With r2SCAN, we obtain for Sc2MgPt in P4/mmm a ΔHf of -0.71 eV atom⁻¹.
With r2SCAN, we obtain for Cu6AuZn5 in Immm a PDOS(EF) of copper 3d orbitals per eV per atom of Cu of 0.075, a PDOS(EF) of gold 5d orbitals per eV per atom of Au of 0.067 and a PDOS(EF) of zinc 3d orbitals per eV per atom of Zn of 0.007.
With HSE06, we obtain for CaReO4I in C2/m a theoretical minimum direct energy gap of 2.78 eV, a theoretical band gap with SOC of 2.52 eV and a theoretical direct band gap with SOC of 2.57 eV.
Calculations on Bi3O2(AsO4)2 in P-1 with HSE06 yield a theoretical minimum direct energy gap of 2.20 eV and a theoretical band gap with SOC of 2.15 eV.
With r²SCAN+U shifted to the HSE06 gap, we obtain for Sr2Y4Cu2Fe2O13 in C2/c a n∞ of 2.08, a high-frequency dielectric constant of 4.31, an index of refraction n for 589 nm light of 2.17, a zero-frequency electronic birefringence Δn(0) of 0.138, a Δn(589 nm) of 0.200 and a constringence of 13.
With r2SCAN, we obtain for TaGa3 in Imm2 a PDOS(EF) of tantalum 5d orbitals per eV per atom of Ta of 0.80, a PDOS(EF) of gallium 4s orbitals per eV per atom of Ga of 0.060 and a PDOS(EF) of gallium 4p orbitals per eV per atom of Ga of 0.18.
With r2SCAN, we obtain for TiSnSe in P4/nmm an ωp of 2.90 eV, a vF,rms of 4.28 ×10⁵ m/s, a figure of merit ρ0λ of 31.7 ×10⁻¹⁶ Ω m², a lowest plasma frequency ωp of 0.64 eV, a largest intraband plasma frequency of 3.52 eV and a ρ × λ (best axis) of 21.8 ×10⁻¹⁶ Ω m².
Calculations on CrMnCoGe in F-43m with r2SCAN yield a compression modulus of 123 GPa.
Calculations on LiTl3O4 in I-42m with r2SCAN yield a principal component of the electric field gradient at the lithium site of -0.136 ×10²¹ V/m², a ηQ(Li) of 0.00, a magnitude of CQ(Li) of 0.132 MHz, a frequency of the uppermost Li NQR line of 0.066 MHz, a principal component of the electric field gradient at the oxygen site of -8.84 ×10²¹ V/m² and a ηQ(O) of 0.85.
With r²SCAN+rVV10, we obtain for osmium diselenide in C2/m a nearest-neighbour bond length d(Os–Se) of 2.38 Å.
Calculations on the 189Os Mössbauer spectrum of PbCrOsO6 in P312 with r2SCAN yield an isomer shift δ at the Os site referred to the iridium-189 source of -1.26 mm/s.
Calculations on Sr3CaGa in P42/mnm with r2SCAN yield a saturation magnetic polarisation Js of 0.002 T and an electron spin polarisation at εF of -2 %.